Computed values

PBE0-D3(BJ)//ωB97X-D3(BJ) predicts that the gas-phase dissociative electron attachment e⁻ + TiCl4(PMe3) → TiCl3(PMe3) + Cl⁻ (remark: not checked against measurements) has an Eth (thermochemical, 0 K) of -0.30 eV.
CCSD(T)//ωB97X-D3(BJ) predicts that the gas-phase dipolar dissociation e⁻ + ZnCl₂(CO) → ZnCl₂⁻ + CO⁺ + e⁻ (remark: not checked against measurements) has an Eth (thermochemical, 0 K) of 13.16 eV.